Q: What does r2SCAN+D3(BJ) give for monoclinic Pt2 S1 Se3 (No. 8)?
A: The density of states within about 0.2 eV of the Fermi level is 0.072 states/eV per atom.